InGaZnO4 (P2/m), Hf on Ga's site, Ga and Zn ordered in rows, charge +1, atom: Ga with 5 O at 1.87 to 2.41 Å, 3.2 Å from the defect
functional: r2SCAN ΔSCF
remark: such values missed their lab check, which had only other elements
Ga 2p core-electron binding energy shift (ΔCEBE) relative to the pristine lattice: 0.53 eV
initial-state component of the gallium 2p XPS chemical shift, referenced to the defect-free host: 0.55 eV
final-state contribution to the Ga 2p core-level shift relative to the perfect crystal: -0.02 eV